First-principles data

- dissociation of MoO⁺ in vacuum into a neutral molybdenum atom and a singly charged oxygen cation: ωB97M-V//ωB97X-D3(BJ) (remark: not checked against measurements; a ground state's spin is unsure) dissociation energy at 0 K 11.42 eV
- the gas-phase dissociation FeCp(SiH3)(CO)2⁺ → FeCp(CO)2 + SiH3⁺: ωB97M-V//ωB97X-D3(BJ) (remark: not checked against measurements; the double hybrid and the other functionals disagree) dissociation energy at 0 K 3.06 eV
- gas-phase dissociation BCl3(OMe2)⁺ → BCl3 + Me2O⁺: ωB97M-V//ωB97X-D3(BJ) (remark: not checked against measurements) dissociation energy at 0 K 0.44 eV
- gas-phase dissociation HfF4(NHMe2)⁺ (in loosely held pieces) → HfF3(NHMe2)⁺ + F: ωB97M-V//ωB97X-D3(BJ) (remark: not checked against measurements) dissociation energy at 0 K 3.50 eV
- the gas-phase dissociation ScMe⁺ → Sc⁺ + CH3: ωB97M-V//ωB97X-D3(BJ) (remark: not checked against measurements) dissociation energy at 0 K 2.61 eV
- gas-phase dissociation HfCl2(NMe2)⁻ → HfCl2 + NMe2⁻: ωB97M-V//ωB97X-D3(BJ) (remark: not checked against measurements) dissociation energy at 0 K 4.32 eV
- gas-phase dissociation W(PH3)⁻ (rearranged) → W⁻ + PH3: ωB97M-V//ωB97X-D3(BJ) (remark: not checked against measurements; includes a large, rough spin-orbit shift) dissociation energy at 0 K 2.06 eV
- gas-phase release of a singly charged bromine cation from AlF₂Br⁺ to form AlF₂: ωB97M-V//ωB97X-D3(BJ) (remark: not checked against measurements) dissociation energy at 0 K 4.76 eV